DFT results

According to RPBE//rev-vdW-DF2, F adatom on Si-terminated Mo3Si(110) at an Si precoverage of 14.8 nm⁻² (supercell area of 1.35 nm²) (remark: the same calculation in rev-vdW-DF2 missed its lab check on clean surfaces; the surface itself rearranges; the layer rearranges into a higher form than its reference, and a lower one may exist; an adsorbed state may be short-lived; the layer has a lower arrangement that the search missed) has a ΔE_ads (negative for stable adsorption) of -4.78 eV and a weakening of adsorption relative to the clean surface (positive if weaker) of -0.08 eV.

According to r²SCAN+rVV10//rev-vdW-DF2, Al(CH3O)I2 on the Al-terminated (110) surface of D0₂₃ ZrAl3 (remark: the same calculation in rev-vdW-DF2 missed its lab check) has a ΔE_ads (negative for stable adsorption) of -3.20 eV and an energy of formation from Al(s), CH4(g), H2O(g), HI(g) and H2(g) of -4.61 eV.

According to optB88-vdW//rev-vdW-DF2, Hacac adsorbed on Al/Ru-terminated RuAl(110) (Hacac: acetylacetone (enol)) (remark: the same calculation in rev-vdW-DF2 missed its lab check) has a ΔE_ads (negative for stable adsorption) of -1.76 eV and an energy of formation from CH4(g), H2O(g) and H2(g) of 3.47 eV.

At the r²SCAN+rVV10 level, Mo(C6H6)2 adsorbed on the clean Mo(110) surface (intact molecule, surface coverage 0.89 nm^-2) (remark: this method missed its lab check; partly dissociated, with a bond stretched by over 18%) shows a binding energy to the surface (negative if bound) of -4.63 eV.

According to RPBE//rev-vdW-DF2, Pt(CH2CHCH2)2 adsorbed on Si-terminated PtSi(011) (axes b < a < c) precovered with 3.8 CH3 per nm² (supercell area of 1.58 nm²) (remark: the same calculation in rev-vdW-DF2 missed its lab check on clean surfaces; the layer rearranges into a higher form than its reference, and a lower one may exist) has a ΔE_ads (negative for stable adsorption) of -0.29 eV and a weakening of adsorption relative to the clean surface (positive if weaker) of 2.12 eV.

At the ωB97M-V//r²SCAN+rVV10 level, benzotriazole adsorbed on bare monoclinic HfO2(-111) (coverage 0.76 per nm², intact) (remark: at best metastable, as a reacted form is lower in r2SCAN+rVV10) shows a binding energy to the surface (negative if bound) of -1.87 eV.

At the optB88-vdW//rev-vdW-DF2 level, SiH2Cl2 adsorbed on the Si-terminated (111) face of NiSi2 after preadsorption of 7.8 CO species per nm² (supercell area of 1.15 nm²) (remark: the same calculation in rev-vdW-DF2 missed its lab check on clean surfaces; the surface itself rearranges; the layer rearranges into a lower form than its reference; an adsorbed state may be short-lived; the layer has a lower arrangement that the search missed; the layer is metastable) shows a ΔE_ads (negative for stable adsorption) of -0.58 eV and a weakening of adsorption relative to the clean surface (positive if weaker) of -0.14 eV.

According to RPBE//rev-vdW-DF2, ScCp3 adsorbed on Al/Sc-terminated Al3Sc(111) precovered with 2.5 CH3CH(CH2)CH3 per nm² (2.03 nm² cell) (remark: the same calculation in rev-vdW-DF2 missed its lab check on clean surfaces) has a ΔE_ads (negative for stable adsorption) of 0.30 eV and a weakening of adsorption relative to the clean surface (positive if weaker) of 0.52 eV.